DFT results

1. interstitial H near the interface of orthorhombic Hf0.5Zr0.5O2(100) on amorphous Al2O3, 1.4 Å into the orthorhombic Hf0.5Zr0.5O2 from interface 1, bonded to 1 O + 1 Zr at charge +1, bonded to 2 Hf + 1 Zr at charge -2: HSE06 (remark: one site in one model; this method missed its lab check) 91Zr isotropic hyperfine interaction at the main spin-bearing atom, charge state -2 93.7 MHz
2. O vacancy with 2 N in place of 2 O beside it near the interface of orthorhombic Hf0.5Zr0.5O2(100) on amorphous SiO2, 0.3 Å from interface 1, on the orthorhombic Hf0.5Zr0.5O2 side: HSE06 (remark: one site in one model; this method missed its lab check) 91Zr isotropic hyperfine interaction at the main spin-bearing atom, charge state -1 -153.8 MHz